Simulation summary

[PET-OMat-S (machine-learned potential)] ordered Ir3Sn0.5Ge0.5 in I-42m, No. 121 (remark: doubtful: the cell and its end members may not have kept one structure): energy of mixing from Ir3Ge and Ir3Sn in the I4/mcm structure = 28.74 meV/atom
[DFT-PBEsol] ordered Ir3Sn0.75Ge0.25 in P-42m, No. 111 (remark: doubtful: the cell and its end members may not have kept one structure): energy of mixing from Ir3Ge and Ir3Sn in the I4/mcm structure = 41.13 meV/atom